Simulation summary

Al2O3 (aluminum(III) oxide) [#160] | HSE06+BSE | refractive index at 589 nm including excitonic effects: 1.837 [experiment: Al2O3 (phase not stated): refractive index = 1.768 (single crystal, at 589.3 nm, 300 K)]
4H-carborundum [#186], -1.5% (11-20) biaxial strain | HSE06+BSE | refractive index at 589 nm including excitonic effects: 2.683 [experiment: unstrained SiC (4H, P63mc): refractive index = 2.7]
SbAlO3 [#160] | HSE06+BSE | refractive index at 589 nm including excitonic effects: 2.392
MgLa2SiO6 [C2/m] | HSE06+BSE | refractive index at 589 nm including excitonic effects: 2.146
RbHS (rubidium bisulfide) [#63], at 3 GPa, starting from the Cmcm structure | HSE06+BSE | refractive index at 589 nm including excitonic effects: 1.997
clinoenstatite-type magnesium metagermanate | G0W0+BSE | refractive index at 589 nm including excitonic effects: 1.756 [experiment: MgGeO3 (phase not stated): refractive index = 1.741 (at 589 nm, least principal value)]
BaSr2CaO4 [#65], -0.8% (001) biaxial strain | HSE06+BSE | refractive index at 589 nm including excitonic effects: 2.100
Rb2NaInBr4 [#10] | HSE06+BSE | refractive index at 589 nm including excitonic effects: 2.138
MgSe (magnesium selenide) [#129] | HSE06+BSE | refractive index at 589 nm including excitonic effects: 2.607 [experiment: MgSe (phase not stated): refractive index = 2.42 (at 589 nm)]
Mg3ZnO4 [#65], +3.6% (001) biaxial strain | HSE06+BSE | refractive index at 589 nm including excitonic effects: 1.938
Cs2CaCl2I2 [#139], -1.5% axial strain in the [100] direction | HSE06+BSE | refractive index at 589 nm including excitonic effects: 1.929
InAl2N3 [#164] | HSE06+BSE | refractive index at 589 nm including excitonic effects: 2.511
InGa2AlO6 [R-3], +1.5% biaxial strain in the (0001) plane | HSE06+BSE | refractive index at 589 nm including excitonic effects: 2.015
ScIn2AlN4 [R-3m], +1.2% biaxial strain in the (0001) plane | HSE06+BSE | refractive index at 589 nm including excitonic effects: 2.864
Ba3BrCl5 [#38] | HSE06+BSE | refractive index at 589 nm including excitonic effects: 1.977
BaB2SiS6 [#1] | G0W0+BSE | refractive index at 589 nm including excitonic effects: 2.462
MgZn2O3 [I-4m2], -1% biaxial strain in the (001) plane | HSE06+BSE | refractive index at 589 nm including excitonic effects: 2.068
AlN [P42/mnm], at 12 GPa | HSE06+BSE | refractive index at 589 nm including excitonic effects: 2.118 [experiment: AlN (wurtzite, P63mc) at ambient pressure: refractive index = 2.15 (300 K, infrared)]
GeSiO4 [I41md], -2% uniaxial strain along [110] | G0W0+BSE | refractive index at 589 nm including excitonic effects: 1.900
NaCa2CsCl6 [R3] | HSE06+BSE | refractive index at 589 nm including excitonic effects: 1.813
rhombohedral lanthanum aluminium oxide [#167], +2.4% (10-10) biaxial strain | HSE06+BSE | refractive index at 589 nm including excitonic effects: 2.155 [experiment: unstrained LaAlO3 (R-3c): refractive index = 2 (single crystal, at 611 nm)]
Ba6HfO8 [#225] | G0W0+BSE | refractive index at 589 nm including excitonic effects: 2.075
SrCaO2 [#123] | G0W0+BSE | refractive index at 589 nm including excitonic effects: 2.012
Mg2ZnO3 [#71], +1.6% [001] uniaxial strain, lateral dimensions fixed | HSE06+BSE | refractive index at 589 nm including excitonic effects: 1.963